DFT results

## reaction MoCp2* + O* → Mo(Cp)* + cyclo[CH(O)CHCHCHCH]* on Mo(110)
harmonic transition-state theory on rev-vdW-DF2 results
remark: this method missed its lab check on barriers; only an estimate, as no saddle converged
log10 of the forward rate constant in s⁻¹ at 200 °C, per site at unit coverages: -9.2
log10 of the forward rate constant in s⁻¹ at 300 °C, per site at unit coverages: -5.3
log10 of the forward rate constant in s⁻¹ at 400 °C, per site at unit coverages: -2.5
log10 of the site-normalized backward rate constant in s⁻¹ at unit coverages, 300 °C: 9.0

## scission of chain-like *C6 into *CCCCC and *C on the (111) facet of Rh, chain-C6: a chain of bare carbon atoms
harmonic transition-state theory on rev-vdW-DF2 results
remark: this method missed its lab check on barriers
log10 of the rate constant of the forward reaction in s⁻¹ at 200 °C: -0.3
log10 of the rate constant of the forward reaction in s⁻¹ at 300 °C: 1.9
log10 of the rate constant of the forward reaction in s⁻¹ at 400 °C: 3.4
log10 of the site-normalized backward rate constant in s⁻¹ at unit coverages, 300 °C: 0.6

## the reaction SiF3N(CH3)2* → SiF2N(CH3)2* + F* on Si-terminated PtSi(011) (axes b < a < c)
harmonic transition-state theory on RPBE//rev-vdW-DF2 results
remark: the reactant is unbound in this method, so this means little
log10 of the rate constant of the forward reaction in s⁻¹ at 200 °C: 6.3
log10 of the rate constant of the forward reaction in s⁻¹ at 300 °C: 7.3
log10 of the rate constant of the forward reaction in s⁻¹ at 400 °C: 8.1

## surface decomposition of SiCl2N(CH3)2* to SiClN(CH3)2* + Cl* on the Si termination of tetragonal-phase MoSi2(112)
harmonic transition-state theory on RPBE//rev-vdW-DF2 results
log10 of the rate constant of the forward reaction in s⁻¹ at 200 °C: 11.0
log10 of the rate constant of the forward reaction in s⁻¹ at 300 °C: 11.3
log10 of the rate constant of the forward reaction in s⁻¹ at 400 °C: 11.5
log10 of the site-normalized backward rate constant in s⁻¹ at unit coverages, 300 °C: 8.1

## the reaction CH3NC(CH2)N* → CH2CN* + CH3N* on Al-terminated RuAl(100)
harmonic transition-state theory on RPBE//rev-vdW-DF2 results
log10 of the rate constant of the forward reaction in s⁻¹ at 200 °C: 1.8
log10 of the rate constant of the forward reaction in s⁻¹ at 300 °C: 3.9
log10 of the rate constant of the forward reaction in s⁻¹ at 400 °C: 5.4
log10 of the site-normalized backward rate constant in s⁻¹ at unit coverages, 300 °C: 10.9

## BH2OC(CH3)(CHC(CH3)(O))(ads) → BHOC(CH3)(CHC(CH3)(O))(ads) + H(ads) on Co(0001)
harmonic transition-state theory on rev-vdW-DF2 results
remark: this method missed its lab check on barriers
log10 of the rate constant of the forward reaction in s⁻¹ at 200 °C: 12.3
log10 of the rate constant of the forward reaction in s⁻¹ at 300 °C: 12.6
log10 of the rate constant of the forward reaction in s⁻¹ at 400 °C: 12.8
log10 of the site-normalized backward rate constant in s⁻¹ at unit coverages, 300 °C: 9.9
common logarithm of the reaction probability per molecule striking the surface from the gas at 300 °C: 0.0

## AlF2* dissociation to AlF* + F* on the CoAl(110) surface exposing both Al and Co
harmonic transition-state theory on r2SCAN+rVV10//rev-vdW-DF2 results
remark: the same calculation in rev-vdW-DF2 missed its lab check on barriers; the slab's lower magnetic state isn't used
log10 of the rate constant of the forward reaction in s⁻¹ at 200 °C: 6.6
log10 of the rate constant of the forward reaction in s⁻¹ at 300 °C: 7.7
log10 of the rate constant of the forward reaction in s⁻¹ at 400 °C: 8.5
log10 of the site-normalized backward rate constant in s⁻¹ at unit coverages, 300 °C: 11.2

## O* + HBr* → Br* + OH* on W(110)
harmonic transition-state theory on optB88-vdW//rev-vdW-DF2 results
remark: the same calculation in rev-vdW-DF2 missed its lab check on barriers; no saddle, as the path falls straight to the products
log10 of the forward rate constant in s⁻¹ at 200 °C, per site at unit coverages: 13.0
log10 of the forward rate constant in s⁻¹ at 300 °C, per site at unit coverages: 12.7
log10 of the forward rate constant in s⁻¹ at 400 °C, per site at unit coverages: 12.6
log10 of the site-normalized backward rate constant in s⁻¹ at unit coverages, 300 °C: 4.4

## the reaction CCO* → C2* + O* on Ir(111)
harmonic transition-state theory on optB88-vdW//rev-vdW-DF2 results
remark: the same calculation in rev-vdW-DF2 missed its lab check on barriers
log10 of the rate constant of the forward reaction in s⁻¹ at 200 °C: -21.7
log10 of the rate constant of the forward reaction in s⁻¹ at 300 °C: -15.8
log10 of the rate constant of the forward reaction in s⁻¹ at 400 °C: -11.7
log10 of the site-normalized backward rate constant in s⁻¹ at unit coverages, 300 °C: -1.8

## breakdown of Si(CH3)3(OH) already adsorbed on ruthenium (0001) into Si(CH3)2(OH)* and CH3*
harmonic transition-state theory on RPBE//rev-vdW-DF2 results
log10 of the rate constant of the forward reaction in s⁻¹ at 200 °C: -1.5
log10 of the rate constant of the forward reaction in s⁻¹ at 300 °C: 0.7
log10 of the rate constant of the forward reaction in s⁻¹ at 400 °C: 2.3
log10 of the site-normalized backward rate constant in s⁻¹ at unit coverages, 300 °C: 0.1
common logarithm of the reaction probability per molecule striking the surface from the gas at 300 °C: -16.9

## reaction Hhfac* → hfac* + H* on Cu(111), Hhfac: hexafluoroacetylacetone (enol), hfac: hexafluoroacetylacetonate
harmonic transition-state theory on optB88-vdW//rev-vdW-DF2 results
remark: the same calculation in rev-vdW-DF2 missed its lab check on barriers
log10 of the rate constant of the forward reaction in s⁻¹ at 200 °C: 6.4
log10 of the rate constant of the forward reaction in s⁻¹ at 300 °C: 7.6
log10 of the rate constant of the forward reaction in s⁻¹ at 400 °C: 8.4
log10 of the site-normalized backward rate constant in s⁻¹ at unit coverages, 300 °C: 5.8
common logarithm of the reaction probability per molecule striking the surface from the gas at 300 °C: -4.3

## reaction cyclo[CH2CH2CH2CHCHCH]* → chd* + H* on Mo/N-terminated β-Mo2N(001), chd: 1,3-cyclohexadiene
harmonic transition-state theory on rev-vdW-DF2 results
remark: this method missed its lab check on barriers
log10 of the rate constant of the forward reaction in s⁻¹ at 200 °C: 10.1
log10 of the rate constant of the forward reaction in s⁻¹ at 300 °C: 10.7
log10 of the rate constant of the forward reaction in s⁻¹ at 400 °C: 11.1
log10 of the site-normalized backward rate constant in s⁻¹ at unit coverages, 300 °C: 6.3

## the reaction SiBr2* → SiBr* + Br* on Si-terminated NbSi2(10-12)
harmonic transition-state theory on RPBE//rev-vdW-DF2 results
log10 of the rate constant of the forward reaction in s⁻¹ at 200 °C: 11.1
log10 of the rate constant of the forward reaction in s⁻¹ at 300 °C: 11.3
log10 of the rate constant of the forward reaction in s⁻¹ at 400 °C: 11.5
log10 of the site-normalized backward rate constant in s⁻¹ at unit coverages, 300 °C: 3.4
common logarithm of the reaction probability per molecule striking the surface from the gas at 300 °C: 0.0

## SiF2I2(ads) → SiFI2(ads) + F(ads) on Si-terminated Mo3Si(110)
harmonic transition-state theory on rev-vdW-DF2 results
remark: this method missed its lab check on barriers
log10 of the rate constant of the forward reaction in s⁻¹ at 200 °C: -0.4
log10 of the rate constant of the forward reaction in s⁻¹ at 300 °C: 1.9
log10 of the rate constant of the forward reaction in s⁻¹ at 400 °C: 3.6
log10 of the site-normalized backward rate constant in s⁻¹ at unit coverages, 300 °C: -1.6
common logarithm of the reaction probability per molecule striking the surface from the gas at 300 °C: -0.7

## splitting of surface-bound SiClOCH(CH2N(CH3)2)(CH3) into surface-bound SiOCH(CH2N(CH3)2)(CH3) and one chlorine adatom on the Ni-terminated (100) face of δ-phase Ni2Si (unit cell with b < a < c)
harmonic transition-state theory on rev-vdW-DF2 results
remark: this method missed its lab check on barriers; the barrier may be far too high, as the path may not begin at the reactant's lowest pose
log10 of the rate constant of the forward reaction in s⁻¹ at 200 °C: 8.0
log10 of the rate constant of the forward reaction in s⁻¹ at 300 °C: 8.8
log10 of the rate constant of the forward reaction in s⁻¹ at 400 °C: 9.4
log10 of the site-normalized backward rate constant in s⁻¹ at unit coverages, 300 °C: 9.2

## decomposition TiCl4* → TiCl3* + Cl* over Al-terminated γ-TiAl(110)
harmonic transition-state theory on rev-vdW-DF2 results
remark: this method missed its lab check on barriers
log10 of the rate constant of the forward reaction in s⁻¹ at 200 °C: 7.4
log10 of the rate constant of the forward reaction in s⁻¹ at 300 °C: 8.4
log10 of the rate constant of the forward reaction in s⁻¹ at 400 °C: 9.2
log10 of the site-normalized backward rate constant in s⁻¹ at unit coverages, 300 °C: 11.5
common logarithm of the reaction probability per molecule striking the surface from the gas at 300 °C: 0.0